Computed values

clean (111) facet of Rh, reaction MoCl5 → MoCl4* + Cl* at a full inhibitor layer of (dimethylamino)trimethylsilane (bound by SiMe3(NMe2) → SiC5H14N* + ½ H2; 2.0 per nm²), in-plane cell area 0.99 nm² by r²SCAN+rVV10 (remark: an unconfirmed saddle; r2SCAN+rVV10's magnetism here may be an artefact; the inhibitors move aside, over an unknown barrier) => reacting Mo-Cl distance at the transition state 3.09 Å, reacting Mo-Rh distance at the transition state 2.31 Å, reacting Cl-Rh distance at the transition state 2.37 Å